Simulation summary

PBE+rVV10L gives TiVGeSi3 (C2) an electronic density of states near the Fermi level (within about 0.2 eV) of 0.348 states/eV per atom.
PBE predicts that the (110) surface of 3C-SiC (F-43m) (13.9 Å film, hydrogen-capped) has a γ (relative to bulk and molecular H2) of -0.093 J m-2.